DFT results

According to RPBE, Mg/Ir(100), single adatom at a close-packed step (remark: the same calculation in r2SCAN+rVV10 missed its lab check on metal adatoms) has an adsorption energy at the step foot, relative to the free atom (negative = bound) of -3.261 eV.

At the r2SCAN+rVV10 level, a single Mn adatom at an A step (with a square microfacet) of Ag(111) (remark: this method missed its lab check on metal adatoms; the adatom is metastable, as it's lower once it enters or rearranges the surface) shows an adsorption energy at the step foot, relative to the free atom (negative = bound) of -2.749 eV.

According to r2SCAN+rVV10, a single Co adatom at an A step (with a square microfacet) of Rh(111) (remark: this method missed its lab check on metal adatoms; the slab's magnetism may be an artefact) has an adsorption energy at the step foot, relative to the free atom (negative = bound) of -4.852 eV.

At the r2SCAN+rVV10 level, a single Nb adatom at an A step (with a square microfacet) of Ni(111) (remark: this method missed its lab check on metal adatoms; the adatom is metastable, as it's lower once it enters or rearranges the surface) shows an adsorption energy at the step foot, relative to the free atom (negative = bound) of -6.405 eV.

According to RPBE, a single Ir adatom at an A step (with a square microfacet) of Os(0001) (remark: the same calculation in r2SCAN+rVV10 missed its lab check on metal adatoms) has an adsorption energy at the step foot, relative to the free atom (negative = bound) of -6.942 eV.

According to r2SCAN+rVV10, a single Hf adatom at an A step (with a square microfacet) of Cu(111) (remark: this method missed its lab check on metal adatoms; the adatom is metastable, as it's lower once it enters or rearranges the surface) has an adsorption energy at the step foot, relative to the free atom (negative = bound) of -5.680 eV.

According to r2SCAN+rVV10, isolated Mg(ads) at step B (triangular microfacet) of Ti(0001) (remark: this method missed its lab check on metal adatoms) has an adsorption energy at the step foot, relative to the free atom (negative = bound) of -2.300 eV.

At the r2SCAN+rVV10 level, Ni/Au(100), single adatom at a close-packed step (remark: this method missed its lab check on metal adatoms) shows an adsorption energy at the step foot, relative to the free atom (negative = bound) of -3.849 eV.

At the GGA-PBEsol level, isolated Sb(ads) at step B (triangular microfacet) of Pt(111) (remark: not checked against measurements) shows an adsorption energy at the step foot, relative to the free atom (negative = bound) of -5.631 eV.

According to RPBE, a single Au adatom at a close-packed step of Al(100) (remark: the same calculation in r2SCAN+rVV10 missed its lab check on metal adatoms) has an adsorption energy at the step foot, relative to the free atom (negative = bound) of -3.386 eV.

According to GGA-PBEsol, Mg/V(110), single adatom at a close-packed step (remark: the same calculation in r2SCAN+rVV10 missed its lab check on metal adatoms) has an adsorption energy at the step foot, relative to the free atom (negative = bound) of -2.522 eV.

At the GGA-PBEsol level, Mn/Ta(110), single adatom at a close-packed step (remark: the same calculation in r2SCAN+rVV10 missed its lab check on metal adatoms; functionals disagree on its spin) shows an adsorption energy at the step foot, relative to the free atom (negative = bound) of -4.414 eV.